Computed values

formula	space group	case	theory	upper cut-off frequency enclosing 50% of the integrated spectral thermal conductivity κ(ω) for 100 nm grains [cm^-1]	upper cut-off frequency enclosing 90% of the integrated spectral thermal conductivity κ(ω) for 100 nm grains [cm^-1]
In2GaVO6	#146	at a temperature of 300 K	r2SCAN+U	86	205
wurtzite-derived Zn3MoN4	-	at a temperature of 600 K	r²SCAN	87	187